Al3 Rh1 Ru3 Ti1 in P4mm, No. 99, Mn substituting for Ti, 1 in every 4 substituted by r²SCAN+rVV10 → D(E) averaged from about 0.4 eV below to about 0.4 eV above E_F 0.565 states/eV per atom, spin polarization near the Fermi level 12.88 %, total spin moment m_s of the cell 3.46 Bohr magnetons, largest local magnetic moment (spin contribution) 3.700 Bohr magnetons
thortveitite-type Sc2Ge2O7 in C2/m, Li substituting for Ge, 25% Li by DFT-r2SCAN → a 6.511 angstrom, unit cell dimension b 8.914 angstrom, unit-cell edge length c 4.910 angstrom, mean dopant-site bond length (CN = 4) 1.935 angstrom, relative change in mean atomic volume 1.014 %
Rh2 Ta3 V3 in R32, No. 155 by rev-vdW-DF2 (remark: doubtful: the average over energy may be far from the value at the Fermi level itself, and can even change the other way) → D(E) averaged from about 0.4 eV below to about 0.4 eV above E_F 0.898 states/eV per atom
Al3 Pt1 Ru2 in Cmmm, No. 65 by PBEsol+DMFT → largest persistent d-electron local moment in the paramagnet 0.055 Bohr magnetons, maximum equal-time d-shell moment 1.355 Bohr magnetons, quasiparticle mass renormalization 1.089
Nb1 Si6 Ti2 in C222, No. 21, As substituting for Si (14-fold site), 1 in every 24 substituted by DFT-r2SCAN → substitutional energy -0.19 eV
A15 V3Au in Pm-3n, Ge substituting for V, 1 in 24 by r²SCAN+SOC → D(E) averaged from about 0.4 eV below to about 0.4 eV above E_F 1.216 states/eV per atom
Cu1 Y3 in P4/mmm, No. 123, Au substituting for Cu, dopant: Au, 12.5% by r²SCAN+SOC → D(E) averaged from about 0.4 eV below to about 0.4 eV above E_F 1.261 states/eV per atom
Bi2 Co1 La4 in I4/mmm, No. 139, (100)-oriented surface, 12.4 Å thin film by SOGGA → D(E) averaged from about 0.2 eV below to about 0.2 eV above E_F 0.881 states/eV per atom